Formula	Case	Functional	Remark	Static dielectric constant perpendicular to c at fixed strain	κ33 (static, fixed strain)
Lu-doped wurtzite GaN with Lu on 33.3% of cation sites	(0001) growth plane, 0% biaxial strain, disorder represented by a single quasi-random Ga32Lu16N48 supercell	DFT (LDA)	not checked against measurements	10.71	13.19
Cd-doped wurtzite ZnO with Cd on 33.3% of cation sites	fully relaxed, single Zn32Cd16O48 SQS	DFT (r2SCAN)	not checked against measurements	10.08	10.98
wz-Al0.75Sc0.25N with Ti and compensating vacancies on 18.8% and 6.25% of the cation lattice sites, respectively	fully relaxed, single Al24Sc12Ti9N48 SQS	DFT (r2SCAN)	-	11.25	21.39
calcium- and zirconium-codoped wurtzite GaN, with 4.17% and 4.17% of cation sites occupied, respectively	fully relaxed, single Ga44Ca2Zr2N48 SQS	DFT (LDA)	not checked against measurements	10.21	11.67
wurtzite GaN with 8.33% of the anions replaced by As	Ga48N44As4 supercell, zero stress	DFT (LDA)	not checked against measurements	10.74	12.48
In-doped wurtzite Al0.83Sc0.17N with In on 16.7% of cation sites	fully relaxed, single Al32Sc8In8N48 SQS	DFT (LDA)	-	9.58	11.68
wurtzite-type ZnO	at its own relaxed lattice constants	DFT (r2SCAN)	-	8.81	9.65
wz-ZnO with La and compensating vacancies on 4.17% and 2.08% of the cation lattice sites, respectively	fully relaxed, single Zn45La2O48 SQS	DFT (PBEsol)	not checked against measurements	11.36	11.80